Computed values

With r²SCAN+rVV10, we obtain for Lu6FeBi2 in P-62m a shear modulus of 43 GPa and a Young's modulus of 106 GPa.
Calculations on ZrTi3 in P63/mmc with r²SCAN yield a shear modulus of 46 GPa and a Young's modulus of 120 GPa.
Calculations on Tb2RhAl3 in R-3m with r²SCAN yield a shear modulus of 61 GPa and a Young's modulus of 153 GPa.
With GGA-PBEsol, we obtain for TbScGe in I4/mmm a shear modulus of 47 GPa and a Young's modulus of 116 GPa.